YInSe$_2$ [R3m], neutral In on the Se site (In$_{Se}$) (3-fold site), vs. pure elements, 28 atoms/cell
functional: PBEsol
remark: doubtful: a label or description may not fit the structure that was computed
ΔE$_f$: 3.65 eV

La$_4$Ag$_3$AuSi$_4$ [Imm2]
functional: r2SCAN
average volume per atom: 23.6 Å3/atom

Ba$_4$PdAu [C2/c]
functional: HISS
electronic DOS in a window of about ±0.4 eV centered on the Fermi energy: 0.695 states/eV per atom

Mg$_7$In$_2$(10$\bar{1}$0) [P$\bar{3}$1m], 9.5 Å thick film
functional: WC
electronic DOS in a window of about ±0.2 eV centered on the Fermi energy: 0.505 states/eV per atom

GaAl$_2$BN$_4$ [I$\bar{4}$]
functional: PBEsol
conduction-band effective mass: 0.47 m0

Sr$_2$CaSe$_3$ [Cmcm]
functional: PBEsol
E$_{mix}$ (ref. CaSe and SrSe, both P63/mmc): 10.06 meV per atom
hole effective mass (harmonic mean over directions): 0.334 m0

GaAlNAs [Pmn21], (100) surface, 5.2 Å film
functional: HISS
VBM depth below vacuum: 5.77 eV

CoNi$_3$Cu$_4$ [P$\bar{4}$m2], Fe incorporated on the Co sublattice (Fe$_{Co}$), 1 out of 4
functional: r2SCAN
substitution energy E$_{sub}$: -0.30 eV